Computed values

According to r2SCAN+rVV10, a shorted capacitor of polar (Pca21) HfO2 (111) between Ru(0001) electrodes (6 cation planes thick, hcp Ru strained to fit the film, abrupt single-domain model, polarization counted from cubic fluorite, with 1/2 O added and 1/2 H added for each outermost cation at its top interface, polarized toward the top interface) (remark: not checked against measurements) has an out-of-plane zero-field polarization of the structure in the film's middle (counted from cubic fluorite) of 35.3 μC/cm², an electric displacement field in the film's middle of 36.0 μC/cm², an out-of-plane strain in the film's middle (relative to the bulk at the same in-plane lattice) of 0.0 % and a mean out-of-plane polar cation-anion offset in the bulk of 0.17 Å.